Calculated properties

formula	case	theory	remark	result
S + Xe system (two neutral atoms in free space)	lowest electronic state found, classical scattering by the repulsive part of the potential, S striking Xe at rest, by laboratory energy	scalar-relativistic r2SCAN	not checked against measurements	nuclear contribution to the stopping cross section at 124 eV 186 eV Å²; nuclear contribution to the stopping cross section at 373 eV 329 eV Å²; nuclear contribution to the stopping cross section at 1244 eV 540 eV Å²; nuclear contribution to the stopping cross section at 3733 eV 771 eV Å²
an isolated pair of neutral H atoms	lowest electronic state found, classical scattering by the repulsive part of the potential, H striking H at rest, by laboratory energy	scalar-relativistic r2SCAN	not checked against measurements	nuclear contribution to the stopping cross section at 200 eV 5.36 eV Å²
B + Al system (two neutral atoms in free space)	lowest electronic state found, classical scattering by the repulsive part of the potential, B striking Al at rest, by laboratory energy	scalar-relativistic r2SCAN	not checked against measurements	nuclear contribution to the stopping cross section at 140 eV 96.4 eV Å²; nuclear contribution to the stopping cross section at 420 eV 139 eV Å²; nuclear contribution to the stopping cross section at 1401 eV 182 eV Å²; nuclear contribution to the stopping cross section at 4202 eV 180 eV Å²
Ne + Pd system (two neutral atoms in free space)	lowest electronic state found, classical scattering by the repulsive part of the potential, Pd striking Ne at rest, by laboratory energy	scalar-relativistic r2SCAN	not checked against measurements	nuclear contribution to the stopping cross section at 627 eV 536 eV Å²; nuclear contribution to the stopping cross section at 1882 eV 947 eV Å²; nuclear contribution to the stopping cross section at 6274 eV 1580 eV Å²; nuclear contribution to the stopping cross section at 18821 eV 2230 eV Å²